First-principles data

When the reaction SiH3CH3(g) → SiH2CH3* + H* (dissociative adsorption; SiH2CH3 goes to the Ge atom and H to the Sn atom) at the two atoms of one dimer (bare Ge and bare Sn) on otherwise H-passivated Ge(001)-2×1 surface (2.56 nm² cell) is calculated with r2SCAN+rVV10, the TS distance between the Si and Ge atoms that become bonded is 2.80 Å, the TS distance between the H and Sn atoms that become bonded is 1.89 Å, the TS bond length of the Si–H bond that is cleaved is 1.76 Å and the lower bound on ν‡ (imaginary mode, absolute value) is 364 cm⁻¹.